When Fe$_{66}$Si$_{10}$B$_{24}$ metallic glass (at.%) is calculated with r²SCAN (remark: a learned potential made the glass; this method failed its lab check), the lattice thermal conductivity at room temperature is 0.89 W/(m K).